a-InGaZnO4, Ga atom (bonded to 4 O; 3.99 Å from the defect) at interstitial H (charge -1; as H on metal; nearest metals In at 1.8 Å, In at 2.2 Å, Zn at 2.4 Å, Ga at 3.1 Å and Ga at 3.3 Å) by r2SCAN (remark: such values missed their lab check; a learned potential made the glass; usually not the lowest form at this charge; includes a lasting rearrangement of the glass) => ⁷¹Ga NMR quadrupolar coupling parameter C_Q -17.7 MHz, electric-field-gradient (EFG) asymmetry η 0.77
amorphous 1:4:1 indium-gallium-zinc oxide, Ga atom (bonded to 4 O; 3.04 Å from the defect) at interstitial H (charge +1; as a hydroxyl; nearest metals Ga at 2.4 Å, In at 2.7 Å, Ga at 3.0 Å, Zn at 3.1 Å and Ga at 3.4 Å) by r2SCAN (remark: such values missed their lab check; a learned potential made the glass) => ⁷¹Ga NMR quadrupolar coupling parameter C_Q -16.1 MHz, electric-field-gradient (EFG) asymmetry η 0.48
non-crystalline In-Ga oxide of metal composition In:Ga = 1:2, Ga atom (neighbours O at 1.80, 1.85 and 1.90 Å; H at 1.66 Å; nearest metal Ga at 3.07 Å; 1.66 Å from the defect) at an O vacancy holding one H (charge +1; as H on metal; the missing O was bonded to 1 In and 2 Ga; nearest metals Ga at 1.7 Å, In at 2.2 Å, Ga at 2.4 Å, In at 3.2 Å and Ga at 3.6 Å) by r2SCAN (remark: such values missed their lab check; a learned potential made the glass) => ⁷¹Ga NMR quadrupolar coupling parameter C_Q -18.4 MHz, electric-field-gradient (EFG) asymmetry η 0.73
amorphous 2:1:3 indium-gallium-zinc oxide, Ga atom (bonded to 4 O at 1.82 to 1.89 Å), defect-free quenched configuration #5 by LAK on r²SCAN geometries (remark: such values missed their lab check; a learned potential made the glass; the sign means little, as η is near 1) => ⁷¹Ga NMR quadrupolar coupling parameter C_Q -14.6 MHz
amorphous Ga-Zn oxide (Ga:Zn = 5:1), Ga atom (bonded to 4 O; 3.27 Å from the defect) at an O vacancy with one H 2.1 Å away (charge -1; as H on metal; the missing O was bonded to 3 Ga; the metals nearest to the vacant site are Ga at 1.5 Å, Ga at 1.7 Å, Ga at 2.5 Å, Ga at 3.5 Å and Zn at 3.5 Å) by LAK on r²SCAN geometries (remark: such values missed their lab check; a learned potential made the glass; metals trap two of the electrons) => ⁷¹Ga NMR quadrupolar coupling parameter C_Q 23.0 MHz
amorphous Ga2O3, Ga atom (bonded to 5 O at 1.88 to 1.96 Å), defect-free, quenched sample 6 by r²SCAN with semicore states (remark: such values missed their lab check; a learned potential made the glass) => ⁷¹Ga NMR quadrupolar coupling parameter C_Q 21.0 MHz
amorphous Ga-Zn oxide (Ga:Zn = 1:1), Ga atom (bonded to 4 O; 3.19 Å from the defect) at an O vacancy holding one H (charge +1; as H on metal; the missing O was bonded to 2 Ga and 1 Zn; nearest metals Ga at 1.8 Å, Zn at 2.1 Å, Ga at 2.8 Å, Zn at 2.9 Å and Ga at 3.2 Å) by r2SCAN (remark: such values missed their lab check; a learned potential made the glass) => ⁷¹Ga NMR quadrupolar coupling parameter C_Q 14.3 MHz, electric-field-gradient (EFG) asymmetry η 0.40
amorphous In-Ga oxide (In:Ga = 2:1), Ga atom (bonded to 5 O; 4.00 Å from the defect) at an O vacancy (charge 0; the missing O was bonded to 1 In and 2 Ga; nearest metals In at 1.8 Å, Ga at 1.8 Å, Ga at 2.7 Å, Ga at 3.0 Å and In at 3.6 Å) by LAK on r²SCAN geometries (remark: such values missed their lab check; a learned potential made the glass; the structure isn't a minimum in HSE06; it may ionize in a larger cell) => ⁷¹Ga NMR quadrupolar coupling parameter C_Q 12.5 MHz
non-crystalline In-Ga oxide of metal composition In:Ga = 1:5, Ga atom (bonded to 4 O at 1.86 to 1.88 Å), defect-free quenched configuration #8 by LAK on r²SCAN geometries (remark: such values missed their lab check; a learned potential made the glass) => ⁷¹Ga NMR quadrupolar coupling parameter C_Q 17.2 MHz
amorphous 3:2:1 indium-gallium-zinc oxide, Ga atom (bonded to 4 O at 1.78 to 1.87 Å), defect-free quenched configuration #8 by LAK on r²SCAN geometries (remark: such values missed their lab check; a learned potential made the glass) => ⁷¹Ga NMR quadrupolar coupling parameter C_Q -15.2 MHz
amorphous In-Ga-Zn oxide (In:Ga:Zn = 4:1:1), Ga atom (bonded to 5 O at 1.88 to 2.22 Å), defect-free, quenched sample 5 by LAK on r²SCAN geometries (remark: such values missed their lab check; a learned potential made the glass) => ⁷¹Ga NMR quadrupolar coupling parameter C_Q -11.2 MHz
non-crystalline Ga-Zn oxide of metal composition Ga:Zn = 2:1, Ga atom (bonded to 4 O at 1.81 to 1.91 Å), defect-free quenched configuration #8 by r²SCAN with semicore states (remark: such values missed their lab check; a learned potential made the glass) => ⁷¹Ga NMR quadrupolar coupling parameter C_Q 20.1 MHz